Simulation summary

* tetragonal PdAg8 (I4/mmm): r2SCAN CIE L* 89, color coordinate a* 2, yellowness (b*) 9, CIELAB chroma C* 9
* orthorhombic Pr2Zn3Ge6 (Cmcm): r2SCAN CIE L* 79, color coordinate a* 0.00, yellowness (b*) -3, CIELAB chroma C* 3
* tetragonal MgPd7As2Te2 (I4/mmm): r2SCAN CIE L* 86, color coordinate a* -1, yellowness (b*) 5, CIELAB chroma C* 5
* hexagonal Sc6PdSn2 (P-62m): r2SCAN CIE L* 71, color coordinate a* -5, yellowness (b*) 0.00, CIELAB chroma C* 5